Calculated properties

Formula	Symmetry	Case	Method	Share of the lattice thermal conductivity that is tunnelling between modes at 300 K by the Boltzmann equation in HSE06, with one element's mass changed [%]	Share of the heat-carrying phonons' scattering that is by four-phonon collisions at 300 K by the Boltzmann equation in HSE06, with one element's mass changed [%]	Free path beyond which half of the heat is carried at 300 K by the Boltzmann equation in HSE06, with one element's mass changed [nm]	Lattice thermal conductivity along a at 300 K by the Boltzmann equation in HSE06, with one element's mass changed [W/(m K)]	Lattice thermal conductivity along b at 300 K by the Boltzmann equation in HSE06, with one element's mass changed [W/(m K)]	Lattice thermal conductivity along c at 300 K by the Boltzmann equation in HSE06, with one element's mass changed [W/(m K)]
Mg$_{2}$InSbO$_{6}$	R3, no. 146	temperature: 300, mass of: Mg, mass: 118.0	Boltzmann equation in the hybrid HSE06, with Mg's mass set to 118	2.66	4.6	97.3	9.82	9.82	10.17
orthorhombic MgGeN2	Pna21	temperature: 300, mass of: Ge, mass: 28.1	Boltzmann equation in the hybrid HSE06, with Ge's mass set to 28.1	0.50	2.2	223.1	76.68	77.37	79.46
ordered Mg$_{0.25}$Cd$_{0.75}$Se	P-43m, no. 215	temperature: 300, mass of: Mg, mass: 112.4	Boltzmann equation in the hybrid HSE06, with Mg's mass set to 112.4	1.00	29.0	241.2	9.55	9.55	9.55
huntite-type terbium gallium borate	-	temperature: 300, mass of: Tb, mass: 88.9	Boltzmann equation in the hybrid HSE06, with Tb's mass set to 88.9	11.25	15.2	11.6	4.47	4.47	6.30
RaCu$_{2}$O$_{2}$	I4$_{1}$/amd, no. 141	temperature: 300, mass of: Ra, mass: 137.3	Boltzmann equation in the hybrid HSE06, with Ra's mass set to 137.3	10.72	14.9	11.4	3.48	3.48	1.92
Rb2TiSi3O9	P63/m	temperature: 300, mass of: Ti, mass: 178.5	Boltzmann equation in the hybrid HSE06, with Ti's mass set to 178.5	15.98	12.3	31.8	2.15	2.15	2.92
corundum-type Mg$_{4}$Ta$_{2}$O$_{9}$	P-3c1, no. 165	temperature: 300, grain: 20, mass of: Ta, mass: 24.3	Boltzmann equation in the hybrid HSE06, with Ta's mass set to 24.3	9.29	5.3	28.9	9.44	9.44	9.71
ordered ZnTe$_{0.75}$S$_{0.25}$	P-43m, no. 215	temperature: 300, mass of: S, mass: 16.0	Boltzmann equation in the hybrid HSE06, with S's mass set to 16	1.52	16.6	148.7	10.55	10.55	10.55
PtSO$_{4}$ (platinum(II) sulfate)	C2/c, no. 15	temperature: 300, mass of: Pt, mass: 106.4	Boltzmann equation in the hybrid HSE06, with Pt's mass set to 106.4	1.88	22.8	64.6	14.45	9.67	11.94
ordered Mg$_{2}$Ge$_{0.5}$Si$_{0.5}$	R-3m, no. 166	temperature: 300, mass of: Ge, mass: 28.1	Boltzmann equation in the hybrid HSE06, with Ge's mass set to 28.1	2.65	8.0	23.8	10.41	10.41	10.48
ordered Ga$_{0.5}$Al$_{0.5}$As$_{0.5}$P$_{0.5}$	R3m, no. 160	temperature: 300, grain: 20, mass of: P, mass: 74.9	Boltzmann equation in the hybrid HSE06, with P's mass set to 74.9	0.14	10.0	184.9	49.13	49.13	43.40